When an isolated slab with 8 metal-atom layers built from bulk P42/nmc HfO₂ in the (100) orientation (orientation given for a 3.6 × 3.6 × 5.2 Å bulk cell, excess oxygen bound as peroxide, 3 O per 37 Å² cell on each surface) is calculated with r²SCAN+rVV10 (remark: not checked against measurements; it may have no barrier to the lower form; only metastable), the (d_1,2 − d_bulk)/d_bulk for cation planes numbered from the face with higher E_vac is -7.7 %, the (d_2,3 − d_bulk)/d_bulk for cation planes numbered from the face with higher E_vac is 4.9 %, the (d_3,4 − d_bulk)/d_bulk for cation planes numbered from the face with higher E_vac is 1.2 %, the (d_4,5 − d_bulk)/d_bulk for cation planes numbered from the face with higher E_vac is -1.8 %, the (d_5,6 − d_bulk)/d_bulk for cation planes numbered from the face with higher E_vac is 2.0 % and the (d_6,7 − d_bulk)/d_bulk for cation planes numbered from the face with higher E_vac is 2.2 %. When a free-standing (111) slab of cubic (Fm-3m) ZrO₂ with 5 cation layers (in-plane lattice relaxed, with areas as cut, bare, held to its symmetry) is calculated with r²SCAN+rVV10 (remark: this method missed its lab check; keeps its phase only while its symmetry is held), the cation layer 1–2 spacing change vs. bulk (layer 1 at surface, avg. of both sides) is 1.4 % and the cation layer 2–3 spacing change vs. bulk (layer 1 at surface, avg. of both sides) is 3.1 %.